{"compound": "α-SnS", "system": "sulfur-on-tin antisite", "method": "DD-RSH-CAM", "(+2/0) transition level above the valence band [eV]": 0.00, "(+2/0) transition level below the conduction band [eV]": 1.08, "(0/-2) transition level above the valence band [eV]": 0.54, "(0/-2) transition level below the conduction band [eV]": 0.54}
{"compound": "monoclinic CaAl2SiO6", "space_group": "Cc, No. 9", "system": "manganese substitutional on aluminum, Wyckoff position 4a (0.3, 0.4, 0.97)", "method": "r²SCAN with HSE06 band edges", "remark": "further charges may be stable", "(+1/0) donor level above the valence band [eV]": 3.10, "(+1/0) donor level below the conduction band [eV]": 3.54, "(0/-1) acceptor level above the valence band [eV]": 4.17, "(0/-1) acceptor level below the conduction band [eV]": 2.47}
{"compound": "CuAu-ordered Ga2SbAs", "space_group": "P-4m2", "system": "As on Ga's site", "method": "hybrid DFT (HSE06)", "remark": "further charges may be stable", "(+2/+1) double donor level above the valence band [eV]": 0.09, "(+2/+1) double donor level below the conduction band [eV]": 0.57, "(+1/0) donor level above the valence band [eV]": 0.39, "(+1/0) donor level below the conduction band [eV]": 0.27}
{"compound": "monoclinic AlTaO4", "space_group": "C2/m, No. 12", "system": "tungsten substitutional on tantalum", "method": "r²SCAN with HSE06 band edges", "(+1/0) donor level above the valence band [eV]": 4.09, "(+1/0) donor level below the conduction band [eV]": 1.65, "(0/-1) acceptor level above the valence band [eV]": 5.16, "(0/-1) acceptor level below the conduction band [eV]": 0.58}